DFT results

Compound, Space group, Theory, Electron-phonon interaction constant λ
TiTeSe, P3m1, linear response in PBEsol, 0.37